gaseous VS, name: vanadium monosulfide by binary-encounter-Bethe (BEB) theory on Hartree-Fock orbitals with an ωB97M-V threshold (remark: not checked against measurements; its ionization threshold is unsure; Hartree-Fock's electronic state may differ from DFT's) → electron-impact total ionization cross section (TICS) at 50 eV 8.87 Å², electron-impact total ionization cross section (TICS) at 70 eV 8.71 Å², electron-impact total ionization cross section (TICS) at 100 eV 8.05 Å², electron-impact total ionization cross section (TICS) at 200 eV 6.08 Å², electron-impact total ionization cross section (TICS) at 500 eV 3.49 Å², electron-impact total ionization cross section (TICS) at 1000 eV 2.11 Å²
gaseous Hf(NMe2)4, name: tetrakis(dimethylamido)hafnium (TDMAH) by binary-encounter-Bethe (BEB) theory on Hartree-Fock orbitals with an ωB97M-V threshold (remark: not checked against measurements; Hartree-Fock's electronic state may differ from DFT's) → electron-impact total ionization cross section (TICS) at 50 eV 33.5 Å², electron-impact total ionization cross section (TICS) at 70 eV 35.7 Å², electron-impact total ionization cross section (TICS) at 100 eV 34.9 Å², electron-impact total ionization cross section (TICS) at 200 eV 27.8 Å², electron-impact total ionization cross section (TICS) at 500 eV 16.3 Å², electron-impact total ionization cross section (TICS) at 1000 eV 9.91 Å²
gaseous SnEt2, name: diethyltin by binary-encounter-Bethe (BEB) theory on Hartree-Fock orbitals with an ωB97M-V threshold (remark: not checked against measurements) → electron-impact total ionization cross section (TICS) at 50 eV 15.6 Å², electron-impact total ionization cross section (TICS) at 70 eV 16.0 Å², electron-impact total ionization cross section (TICS) at 100 eV 15.1 Å², electron-impact total ionization cross section (TICS) at 200 eV 11.5 Å², electron-impact total ionization cross section (TICS) at 500 eV 6.55 Å², electron-impact total ionization cross section (TICS) at 1000 eV 3.92 Å²
gaseous FeCp(SiH3)(CO)2, name: dicarbonyl(cyclopentadienyl)(silyl)iron by binary-encounter-Bethe (BEB) theory on Hartree-Fock orbitals with an ωB97M-V threshold (remark: not checked against measurements; Hartree-Fock's electronic state may differ from DFT's) → electron-impact total ionization cross section (TICS) at 50 eV 19.4 Å², electron-impact total ionization cross section (TICS) at 70 eV 21.2 Å², electron-impact total ionization cross section (TICS) at 100 eV 21.3 Å², electron-impact total ionization cross section (TICS) at 200 eV 17.8 Å², electron-impact total ionization cross section (TICS) at 500 eV 11.0 Å², electron-impact total ionization cross section (TICS) at 1000 eV 6.78 Å²
gaseous Cr(acac), name: (acetylacetonato)chromium by binary-encounter-Bethe (BEB) theory on Hartree-Fock orbitals with an ωB97M-V threshold (remark: not checked against measurements; Hartree-Fock's electronic state may differ from DFT's) → electron-impact total ionization cross section (TICS) at 50 eV 15.4 Å², electron-impact total ionization cross section (TICS) at 70 eV 16.6 Å², electron-impact total ionization cross section (TICS) at 100 eV 16.5 Å², electron-impact total ionization cross section (TICS) at 200 eV 13.7 Å², electron-impact total ionization cross section (TICS) at 500 eV 8.35 Å², electron-impact total ionization cross section (TICS) at 1000 eV 5.16 Å²
gaseous GaH(NMe2), name: (dimethylamido)hydridogallium by binary-encounter-Bethe (BEB) theory on Hartree-Fock orbitals with an ωB97M-V threshold (remark: not checked against measurements) → electron-impact total ionization cross section (TICS) at 50 eV 10.7 Å², electron-impact total ionization cross section (TICS) at 70 eV 11.2 Å², electron-impact total ionization cross section (TICS) at 100 eV 10.9 Å², electron-impact total ionization cross section (TICS) at 200 eV 8.79 Å², electron-impact total ionization cross section (TICS) at 500 eV 5.34 Å², electron-impact total ionization cross section (TICS) at 1000 eV 3.32 Å²
gaseous Nb(NMe2)3, name: tris(dimethylamido)niobium by binary-encounter-Bethe (BEB) theory on Hartree-Fock orbitals with an ωB97M-V threshold (remark: not checked against measurements; Hartree-Fock's electronic state may differ from DFT's) → electron-impact total ionization cross section (TICS) at 50 eV 27.1 Å², electron-impact total ionization cross section (TICS) at 70 eV 28.8 Å², electron-impact total ionization cross section (TICS) at 100 eV 28.0 Å², electron-impact total ionization cross section (TICS) at 200 eV 22.3 Å², electron-impact total ionization cross section (TICS) at 500 eV 13.1 Å², electron-impact total ionization cross section (TICS) at 1000 eV 7.94 Å²
gaseous IrMe2, name: dimethyliridium by binary-encounter-Bethe (BEB) theory on Hartree-Fock orbitals with an ωB97M-V threshold (remark: not checked against measurements; Hartree-Fock's electronic state may differ from DFT's) → electron-impact total ionization cross section (TICS) at 50 eV 12.3 Å², electron-impact total ionization cross section (TICS) at 70 eV 12.8 Å², electron-impact total ionization cross section (TICS) at 100 eV 12.4 Å², electron-impact total ionization cross section (TICS) at 200 eV 9.81 Å², electron-impact total ionization cross section (TICS) at 500 eV 5.77 Å², electron-impact total ionization cross section (TICS) at 1000 eV 3.50 Å²
gaseous W(NtBu)2(NMe2), name: bis(tert-butylimido)(dimethylamido)tungsten by binary-encounter-Bethe (BEB) theory on Hartree-Fock orbitals with an ωB97M-V threshold (remark: not checked against measurements; Hartree-Fock's electronic state may differ from DFT's) → electron-impact total ionization cross section (TICS) at 50 eV 34.6 Å², electron-impact total ionization cross section (TICS) at 70 eV 36.9 Å², electron-impact total ionization cross section (TICS) at 100 eV 36.1 Å², electron-impact total ionization cross section (TICS) at 200 eV 28.8 Å², electron-impact total ionization cross section (TICS) at 500 eV 17.0 Å², electron-impact total ionization cross section (TICS) at 1000 eV 10.3 Å²
gaseous Hf(NEtMe), name: (ethylmethylamido)hafnium by binary-encounter-Bethe (BEB) theory on Hartree-Fock orbitals with an ωB97M-V threshold (remark: not checked against measurements; Hartree-Fock's electronic state may differ from DFT's) → electron-impact total ionization cross section (TICS) at 50 eV 16.2 Å², electron-impact total ionization cross section (TICS) at 70 eV 16.5 Å², electron-impact total ionization cross section (TICS) at 100 eV 15.6 Å², electron-impact total ionization cross section (TICS) at 200 eV 12.0 Å², electron-impact total ionization cross section (TICS) at 500 eV 6.91 Å², electron-impact total ionization cross section (TICS) at 1000 eV 4.16 Å²
gaseous CoEt(CO)3, name: tricarbonyl(ethyl)cobalt by binary-encounter-Bethe (BEB) theory on Hartree-Fock orbitals with an ωB97M-V threshold (remark: not checked against measurements; its ionization threshold is unsure; Hartree-Fock's electronic state may differ from DFT's) → electron-impact total ionization cross section (TICS) at 50 eV 13.5 Å², electron-impact total ionization cross section (TICS) at 70 eV 15.2 Å², electron-impact total ionization cross section (TICS) at 100 eV 15.7 Å², electron-impact total ionization cross section (TICS) at 200 eV 13.8 Å², electron-impact total ionization cross section (TICS) at 500 eV 8.85 Å², electron-impact total ionization cross section (TICS) at 1000 eV 5.58 Å²
gaseous NbO(NH2)2, name: diamidooxoniobium by binary-encounter-Bethe (BEB) theory on Hartree-Fock orbitals with an ωB97M-V threshold (remark: not checked against measurements; Hartree-Fock's electronic state may differ from DFT's) → electron-impact total ionization cross section (TICS) at 50 eV 10.0 Å², electron-impact total ionization cross section (TICS) at 70 eV 10.8 Å², electron-impact total ionization cross section (TICS) at 100 eV 10.7 Å², electron-impact total ionization cross section (TICS) at 200 eV 8.82 Å², electron-impact total ionization cross section (TICS) at 500 eV 5.33 Å², electron-impact total ionization cross section (TICS) at 1000 eV 3.27 Å²
gaseous Fe(allyl)2, name: bis(allyl)iron by binary-encounter-Bethe (BEB) theory on Hartree-Fock orbitals with an ωB97M-V threshold (remark: not checked against measurements; Hartree-Fock's electronic state may differ from DFT's) → electron-impact total ionization cross section (TICS) at 50 eV 16.4 Å², electron-impact total ionization cross section (TICS) at 70 eV 17.6 Å², electron-impact total ionization cross section (TICS) at 100 eV 17.4 Å², electron-impact total ionization cross section (TICS) at 200 eV 14.3 Å², electron-impact total ionization cross section (TICS) at 500 eV 8.67 Å², electron-impact total ionization cross section (TICS) at 1000 eV 5.34 Å²
gaseous Ti(NH2)(NMe2), name: amido(dimethylamido)titanium by binary-encounter-Bethe (BEB) theory on Hartree-Fock orbitals with an ωB97M-V threshold (remark: not checked against measurements; Hartree-Fock's electronic state may differ from DFT's; a structure keeps a stray imaginary mode) → electron-impact total ionization cross section (TICS) at 50 eV 13.8 Å², electron-impact total ionization cross section (TICS) at 70 eV 14.6 Å², electron-impact total ionization cross section (TICS) at 100 eV 14.3 Å², electron-impact total ionization cross section (TICS) at 200 eV 11.4 Å², electron-impact total ionization cross section (TICS) at 500 eV 6.78 Å², electron-impact total ionization cross section (TICS) at 1000 eV 4.13 Å²
gaseous Ir(acac)(CO), name: (acetylacetonato)(carbonyl)iridium by binary-encounter-Bethe (BEB) theory on Hartree-Fock orbitals with an ωB97M-V threshold (remark: not checked against measurements; Hartree-Fock's electronic state may differ from DFT's) → electron-impact total ionization cross section (TICS) at 50 eV 20.6 Å², electron-impact total ionization cross section (TICS) at 70 eV 22.3 Å², electron-impact total ionization cross section (TICS) at 100 eV 22.2 Å², electron-impact total ionization cross section (TICS) at 200 eV 18.3 Å², electron-impact total ionization cross section (TICS) at 500 eV 11.1 Å², electron-impact total ionization cross section (TICS) at 1000 eV 6.83 Å²
gaseous BH(NEtMe), name: (ethylmethylamido)hydridoboron by binary-encounter-Bethe (BEB) theory on Hartree-Fock orbitals with an ωB97M-V threshold (remark: not checked against measurements) → electron-impact total ionization cross section (TICS) at 50 eV 11.7 Å², electron-impact total ionization cross section (TICS) at 70 eV 12.4 Å², electron-impact total ionization cross section (TICS) at 100 eV 12.1 Å², electron-impact total ionization cross section (TICS) at 200 eV 9.54 Å², electron-impact total ionization cross section (TICS) at 500 eV 5.58 Å², electron-impact total ionization cross section (TICS) at 1000 eV 3.38 Å²
gaseous Ti(OH)3, name: trihydroxotitanium by binary-encounter-Bethe (BEB) theory on Hartree-Fock orbitals with an ωB97M-V threshold (remark: not checked against measurements; Hartree-Fock's electronic state may differ from DFT's) → electron-impact total ionization cross section (TICS) at 50 eV 7.57 Å², electron-impact total ionization cross section (TICS) at 70 eV 8.48 Å², electron-impact total ionization cross section (TICS) at 100 eV 8.72 Å², electron-impact total ionization cross section (TICS) at 200 eV 7.56 Å², electron-impact total ionization cross section (TICS) at 500 eV 4.77 Å², electron-impact total ionization cross section (TICS) at 1000 eV 2.97 Å²
gaseous Zr(OMe)2, name: dimethoxozirconium by binary-encounter-Bethe (BEB) theory on Hartree-Fock orbitals with an ωB97M-V threshold (remark: not checked against measurements; Hartree-Fock's electronic state may differ from DFT's; a ground state's spin is unsure; spin-contaminated) → electron-impact total ionization cross section (TICS) at 50 eV 13.6 Å², electron-impact total ionization cross section (TICS) at 70 eV 14.2 Å², electron-impact total ionization cross section (TICS) at 100 eV 13.8 Å², electron-impact total ionization cross section (TICS) at 200 eV 11.0 Å², electron-impact total ionization cross section (TICS) at 500 eV 6.56 Å², electron-impact total ionization cross section (TICS) at 1000 eV 4.00 Å²
gaseous SrMe, name: methylstrontium by binary-encounter-Bethe (BEB) theory on Hartree-Fock orbitals with an ωB97M-V threshold (remark: not checked against measurements) → electron-impact total ionization cross section (TICS) at 50 eV 9.71 Å², electron-impact total ionization cross section (TICS) at 70 eV 9.05 Å², electron-impact total ionization cross section (TICS) at 100 eV 7.98 Å², electron-impact total ionization cross section (TICS) at 200 eV 5.57 Å², electron-impact total ionization cross section (TICS) at 500 eV 2.98 Å², electron-impact total ionization cross section (TICS) at 1000 eV 1.74 Å²
gaseous Ti(NMe2)2(OH)2, name: bis(dimethylamido)dihydroxotitanium by binary-encounter-Bethe (BEB) theory on Hartree-Fock orbitals with an ωB97M-V threshold (remark: not checked against measurements; Hartree-Fock's electronic state may differ from DFT's) → electron-impact total ionization cross section (TICS) at 50 eV 20.2 Å², electron-impact total ionization cross section (TICS) at 70 eV 21.9 Å², electron-impact total ionization cross section (TICS) at 100 eV 21.8 Å², electron-impact total ionization cross section (TICS) at 200 eV 17.9 Å², electron-impact total ionization cross section (TICS) at 500 eV 10.8 Å², electron-impact total ionization cross section (TICS) at 1000 eV 6.58 Å²
gaseous RhCp(thf), name: (cyclopentadienyl)(tetrahydrofuran)rhodium by binary-encounter-Bethe (BEB) theory on Hartree-Fock orbitals with an ωB97M-V threshold (remark: not checked against measurements; Hartree-Fock's electronic state may differ from DFT's) → electron-impact total ionization cross section (TICS) at 50 eV 27.1 Å², electron-impact total ionization cross section (TICS) at 70 eV 28.8 Å², electron-impact total ionization cross section (TICS) at 100 eV 28.2 Å², electron-impact total ionization cross section (TICS) at 200 eV 22.7 Å², electron-impact total ionization cross section (TICS) at 500 eV 13.5 Å², electron-impact total ionization cross section (TICS) at 1000 eV 8.24 Å²
gaseous La(OMe), name: methoxolanthanum by binary-encounter-Bethe (BEB) theory on Hartree-Fock orbitals with an ωB97M-V threshold (remark: not checked against measurements; its ionization threshold is unsure; Hartree-Fock's electronic state may differ from DFT's) → electron-impact total ionization cross section (TICS) at 50 eV 12.2 Å², electron-impact total ionization cross section (TICS) at 70 eV 11.9 Å², electron-impact total ionization cross section (TICS) at 100 eV 10.9 Å², electron-impact total ionization cross section (TICS) at 200 eV 8.20 Å², electron-impact total ionization cross section (TICS) at 500 eV 4.67 Å², electron-impact total ionization cross section (TICS) at 1000 eV 2.80 Å²
gaseous Zn(nBu), name: butylzinc by binary-encounter-Bethe (BEB) theory on Hartree-Fock orbitals with an ωB97M-V threshold (remark: not checked against measurements) → electron-impact total ionization cross section (TICS) at 50 eV 13.4 Å², electron-impact total ionization cross section (TICS) at 70 eV 14.1 Å², electron-impact total ionization cross section (TICS) at 100 eV 13.6 Å², electron-impact total ionization cross section (TICS) at 200 eV 11.0 Å², electron-impact total ionization cross section (TICS) at 500 eV 6.67 Å², electron-impact total ionization cross section (TICS) at 1000 eV 4.15 Å²
gaseous Ir(thd), name: (2,2,6,6-tetramethyl-3,5-heptanedionato)iridium by binary-encounter-Bethe (BEB) theory on Hartree-Fock orbitals with an ωB97M-V threshold (remark: not checked against measurements; Hartree-Fock's electronic state may differ from DFT's) → electron-impact total ionization cross section (TICS) at 50 eV 33.9 Å², electron-impact total ionization cross section (TICS) at 70 eV 36.2 Å², electron-impact total ionization cross section (TICS) at 100 eV 35.6 Å², electron-impact total ionization cross section (TICS) at 200 eV 28.6 Å², electron-impact total ionization cross section (TICS) at 500 eV 17.0 Å², electron-impact total ionization cross section (TICS) at 1000 eV 10.4 Å²
gaseous Cu(PMe3), name: (trimethylphosphine)copper by binary-encounter-Bethe (BEB) theory on Hartree-Fock orbitals with an ωB97M-V threshold (remark: not checked against measurements; Hartree-Fock's electronic state may differ from DFT's) → electron-impact total ionization cross section (TICS) at 50 eV 14.5 Å², electron-impact total ionization cross section (TICS) at 70 eV 15.2 Å², electron-impact total ionization cross section (TICS) at 100 eV 14.8 Å², electron-impact total ionization cross section (TICS) at 200 eV 12.1 Å², electron-impact total ionization cross section (TICS) at 500 eV 7.51 Å², electron-impact total ionization cross section (TICS) at 1000 eV 4.71 Å²
gaseous ZnH(NiPr2), name: (diisopropylamido)hydridozinc by binary-encounter-Bethe (BEB) theory on Hartree-Fock orbitals with an ωB97M-V threshold (remark: not checked against measurements) → electron-impact total ionization cross section (TICS) at 50 eV 19.6 Å², electron-impact total ionization cross section (TICS) at 70 eV 21.0 Å², electron-impact total ionization cross section (TICS) at 100 eV 20.7 Å², electron-impact total ionization cross section (TICS) at 200 eV 16.8 Å², electron-impact total ionization cross section (TICS) at 500 eV 10.2 Å², electron-impact total ionization cross section (TICS) at 1000 eV 6.29 Å²
gaseous InH(OtBu), name: (tert-butoxo)hydridoindium by binary-encounter-Bethe (BEB) theory on Hartree-Fock orbitals with an ωB97M-V threshold (remark: not checked against measurements) → electron-impact total ionization cross section (TICS) at 50 eV 15.2 Å², electron-impact total ionization cross section (TICS) at 70 eV 16.3 Å², electron-impact total ionization cross section (TICS) at 100 eV 16.1 Å², electron-impact total ionization cross section (TICS) at 200 eV 13.1 Å², electron-impact total ionization cross section (TICS) at 500 eV 7.92 Å², electron-impact total ionization cross section (TICS) at 1000 eV 4.87 Å²
gaseous GaH(NMe3), name: hydrido(trimethylamine)gallium by binary-encounter-Bethe (BEB) theory on Hartree-Fock orbitals with an ωB97M-V threshold (remark: not checked against measurements) → electron-impact total ionization cross section (TICS) at 50 eV 13.8 Å², electron-impact total ionization cross section (TICS) at 70 eV 14.4 Å², electron-impact total ionization cross section (TICS) at 100 eV 13.9 Å², electron-impact total ionization cross section (TICS) at 200 eV 11.1 Å², electron-impact total ionization cross section (TICS) at 500 eV 6.63 Å², electron-impact total ionization cross section (TICS) at 1000 eV 4.09 Å²
gaseous PEt2, name: diethylphosphorus by binary-encounter-Bethe (BEB) theory on Hartree-Fock orbitals with an ωB97M-V threshold (remark: not checked against measurements) → electron-impact total ionization cross section (TICS) at 50 eV 14.3 Å², electron-impact total ionization cross section (TICS) at 70 eV 14.9 Å², electron-impact total ionization cross section (TICS) at 100 eV 14.2 Å², electron-impact total ionization cross section (TICS) at 200 eV 11.0 Å², electron-impact total ionization cross section (TICS) at 500 eV 6.32 Å², electron-impact total ionization cross section (TICS) at 1000 eV 3.80 Å²
gaseous Cu(acac)(NCMe), name: (acetonitrile)(acetylacetonato)copper by binary-encounter-Bethe (BEB) theory on Hartree-Fock orbitals with an ωB97M-V threshold (remark: not checked against measurements; its ionization threshold is unsure; Hartree-Fock's electronic state may differ from DFT's) → electron-impact total ionization cross section (TICS) at 50 eV 20.7 Å², electron-impact total ionization cross section (TICS) at 70 eV 22.8 Å², electron-impact total ionization cross section (TICS) at 100 eV 23.1 Å², electron-impact total ionization cross section (TICS) at 200 eV 19.7 Å², electron-impact total ionization cross section (TICS) at 500 eV 12.5 Å², electron-impact total ionization cross section (TICS) at 1000 eV 7.84 Å²
gaseous Al(NEtMe2), name: (ethyldimethylamine)aluminium by binary-encounter-Bethe (BEB) theory on Hartree-Fock orbitals with an ωB97M-V threshold (remark: not checked against measurements) → electron-impact total ionization cross section (TICS) at 50 eV 18.0 Å², electron-impact total ionization cross section (TICS) at 70 eV 18.1 Å², electron-impact total ionization cross section (TICS) at 100 eV 16.9 Å², electron-impact total ionization cross section (TICS) at 200 eV 12.8 Å², electron-impact total ionization cross section (TICS) at 500 eV 7.27 Å², electron-impact total ionization cross section (TICS) at 1000 eV 4.36 Å²
gaseous Cu(acac)(NH3), name: (acetylacetonato)(ammine)copper by binary-encounter-Bethe (BEB) theory on Hartree-Fock orbitals with an ωB97M-V threshold (remark: not checked against measurements; its ionization threshold is unsure; Hartree-Fock's electronic state may differ from DFT's) → electron-impact total ionization cross section (TICS) at 50 eV 18.0 Å², electron-impact total ionization cross section (TICS) at 70 eV 19.8 Å², electron-impact total ionization cross section (TICS) at 100 eV 20.2 Å², electron-impact total ionization cross section (TICS) at 200 eV 17.3 Å², electron-impact total ionization cross section (TICS) at 500 eV 11.0 Å², electron-impact total ionization cross section (TICS) at 1000 eV 6.95 Å²